Computed values

gas-phase dissociative ionization e⁻ + HfH(vinyl)3 → Hf(vinyl)3⁺ + H + 2 e⁻ by PBE0-D3(BJ)//ωB97X-D3(BJ) (remark: not checked against measurements) → reaction threshold energy from thermochemistry at 0 K 8.88 eV
amorphous InGaZnO4 (cooled at 3 K/ps), Ga atom (bonded to 4 O at 1.85 to 1.89 Å) (the higher in coupling of 2 such), defect-free, quenched sample 5 by LAK on r²SCAN geometries (remark: such values missed their lab check; a learned potential made the glass) → gallium-71 quadrupolar coupling C_Q 21.6 MHz
amorphous 1:3:2 indium-gallium-zinc oxide, O atom (neighbours Ga at 1.86 Å (which has 4 O), Ga at 1.94 Å (4 O), Zn at 2.17 Å (5 O), In at 2.20 Å (5 O)), pristine, quenched model 2, 1 eV broadening, energies calibrated against the measured ZnO peak by LAK with a full core hole on r²SCAN geometries (remark: not checked against measurements; a learned potential made the glass) → maximum cross-section σ_max of the 1st of 2 O K-edge absorption peaks 1.10 Mb, O K-edge absorption cross section at the 2nd of 2 peaks 1.05 Mb
adsorbed SiF4 on silicon-terminated MoSi2(10-11) (hexagonal polymorph) by detailed balance with unit sticking on optB88-vdW//rev-vdW-DF2 (remark: the same calculation in rev-vdW-DF2 missed its lab check on binding energies) → log10 k_des (s⁻¹) at 200 °C 12.2, log10 k_des (s⁻¹) at 300 °C 12.5, log10 k_des (s⁻¹) at 400 °C 12.7
isolated slab of 8 cation layers cut parallel to the (-201) plane of β-Ga2O3 (space group C2/m), hkl relative to a 12.2 Å × 3.0 Å × 5.8 Å cell, unpassivated by one-shot HSE06 on r²SCAN+rVV10 orbitals and geometries (remark: not checked against measurements; the k-mesh can miss a band edge) → electron affinity E_vac − EC (bulk EC, avg. of both faces) 5.07 eV
TaN in P-6m2, WC-type structure, in hydrostatic tension by PBEsol → stress under hydrostatic tension at 0.8% mean linear strain 8.25 GPa, stress under hydrostatic tension at 2% mean linear strain 18.9 GPa, stress under hydrostatic tension at 4% mean linear strain 33.0 GPa, stress under hydrostatic tension at 6% mean linear strain 43.2 GPa, stress under hydrostatic tension at 8% mean linear strain 50.4 GPa, stress under hydrostatic tension at 10% mean linear strain 55.1 GPa
(11-20) facet of α-AlF3, reaction Al* + 3 F* + CO(g) → Al vacancy + AlF3(CO)(g) at a top Al atom (originally bonded to 5 F), 1.39 nm² surface cell by rev-vdW-DF2//r²SCAN+rVV10 (remark: not checked against measurements) → ΔE_rxn per atom removed (overall reaction) 2.88 eV
HfZrO4 in P-1, no. 2, Y dopant on a Hf site (Y_Hf), alloy with an ordered atomic arrangement by r2SCAN → nearest-neighbor Y-O distance (charge state +1) 2.17 angstrom, Y off-site displacement, q = +1 0.16 angstrom, nearest-neighbor Y-O distance (charge state 0) 2.16 angstrom, Y off-site displacement, q = 0 0.07 angstrom
hydrolysis of the Si-Si bond in SiH(SiH3)2-SiH3 (a cluster model of silicon) in aqueous solution, pure water, 3 explicit water molecules added, direct reaction, no adduct formed by ωB97M-V/C-PCM//B3LYP-D4 (remark: this method missed its lab check) → G_rel of the reactant complex (RC) at 25 °C, with the infinitely separated reactants set to zero 28.0 kJ mol⁻¹, Gibbs energy of activation Δ‡G at 25 °C for step 1 (silicon–oxygen bond formation, silicon–silicon bond cleavage and hydrogen transfer) referenced to the separated reactants 154.7 kJ mol⁻¹, G_rel of the intermediate after bond scission and attachment of a new group to the center (25 °C, reference: separated reactants) 144.0 kJ mol⁻¹, ΔG of the product complex vs. separated reactants (25 °C) -31.6 kJ mol⁻¹
H at an interstitial site in a-In2O3, sample average by HSE06 (relaxed in HSE06) + transition-state theory with r²SCAN prefactors (remark: a learned potential made the glass; the activation energy is too high, to judge by measurements) → base-10 logarithm of the defect diffusivity in cm²/s at 100 °C, Fermi energy at the conduction band edge, with trapping at charge -1 -18.1, base-10 logarithm of the defect diffusivity in cm²/s at 200 °C, Fermi energy at the conduction band edge, with trapping at charge -1 -14.6, base-10 logarithm of the defect diffusivity in cm²/s at 300 °C, Fermi energy at the conduction band edge, with trapping at charge -1 -12.3, base-10 logarithm of the defect diffusivity in cm²/s at 400 °C, Fermi energy at the conduction band edge, with trapping at charge -1 -10.7
rearranged form of amorphous SiO2 with F, one impact of a neutral 5 eV H atom, incident along the normal, on a line that passes 0.56 Å from F 1.4 Å below the top and 0.92 Å from Si 2.3 Å below the top, slab at 0 K, at the moment of the greatest force on the projectile by r2SCAN (remark: not checked against measurements; one trajectory, not a mean; a learned potential made the glass) → potential energy change ΔE_pot from the resting slab and far-off projectile 3.70 eV
the reaction Ni(tmeda)* → Ni(CH3N(CH2)CH2CH2N(CH3)CH3)* + H* on Al/Ni-terminated NiAl(110), tmeda: tetramethylethylenediamine by optB88-vdW//rev-vdW-DF2 (remark: the same calculation in rev-vdW-DF2 missed its lab check; the barrier may be too low, as DFT didn't follow the whole path) → intrinsic activation energy of the surface step, from the adsorbed reactant 1.05 eV
the 180° domain wall on (11-20) in wurtzite Al0.833Yb0.167N, the armchair inversion boundary, one random arrangement of 240 sites by r²SCAN+rVV10 → lav(Al), domain interior 1.909 angstrom, lav(Yb), domain interior 2.172 angstrom, d_mean(Al) at the domain wall 1.903 angstrom, d_mean(Yb) at the domain wall 2.178 angstrom
HBr on a single free h-BN sheet, adsorbed without dissociation, 0.74/nm² by r²SCAN+rVV10 → smallest H-acceptor separation among adsorbate-donated Br-H···N hydrogen bonds 2.12 angstrom, largest-magnitude change in Br-H bond length on adsorption (signed) 0.015 angstrom
wurtzite CdSe in P63mc, interstitial Cu, with the pure elements as reservoirs by HSE06 (remark: a lower state may be missing; not checked against measurements) → formation energy for EF in the middle of the band gap 0.40 eV, ground-state defect charge for EF − EV = Eg/2 1 e, formation energy at the VBM for charge state +1 -0.39 eV
electron-induced loss of a singly charged chlorine cation from gas-phase IrCl2 leaving neutral IrCl and 2 free electrons by ωB97M-V//ωB97X-D3(BJ) (remark: not checked against measurements) → reaction threshold energy from thermochemistry at 0 K 16.90 eV